Calculated properties

PBE gives the (11-20) surface of Zn5SSe2Te2 in R3m (8.3 Å film) an electron affinity of 3.8 eV.

PBE predicts that a gallium atom occupying an indium lattice site in indium(III) arsenide (substitution level 1/16) (remark: doubtful: it includes the strain energy of another functional's geometry) has an energy of substitution of -0.1 eV.

HSE06@PBE gives a (110)-oriented barium tungstate surface in I4<sub>1</sub>/amd (5.7-Å-thick slab) a theoretical direct band gap of 6.201 eV.

LDA predicts that a (111)-oriented ruthenium metal surface in Fm-3m (17.6-Å-thick slab) (remark: doubtful: it includes the strain energy of another functional's geometry) has a surface energy γ of 2.9 J/m^2.

r2SCAN predicts that a neutral zinc vacancy defect in ordered Cd<sub>0.5</sub>Zn<sub>0.5</sub>Te in P3m1 (supercell of 36 atoms) has a theoretical max. energy gap near E<sub>F</sub> of 1.362 eV and a theoretical E<sub>LUMO</sub> − E<sub>HOMO</sub> of 0.000 eV.

PW91 predicts that BrHg<sub>2</sub>P in R3m has an average DOS within approximately ±0.2 eV of the Fermi level of 0.124 states/eV per atom.

LDA gives the (110) surface of SiO2 in I-4 (6.2 Å film) an electron affinity of 4.7 eV. Experiment gives SiO2 (amorphous) an electron affinity of 0.9 eV (300 K, approximate).

PET-MAD-S 1.6 (machine-learned potential) predicts that a (110)-oriented tin(IV) sulfide surface in I-42d (7.8-Å-thick slab) has a surface energy γ of 0.6 J/m^2.